Compound; Functional; Shortest bond from adsorbate C to surface Si [Å]; Shortest bond from adsorbate C to surface Ni [Å]; Shortest bond from adsorbate O to surface Si [Å]; Shortest bond from adsorbate N to surface Si [Å]; Longest C-C bond length within the adsorbate [Å]; C-O bond length within the adsorbate [Å]
CH3N(CH3)CH2C(CH2)O surface species on NiSi(010) with Ni and Si in the outermost layer (axis lengths b < a < c); rev-vdW-DF2; 1.97; 2.12; 1.66; 2.12; 1.53; 1.44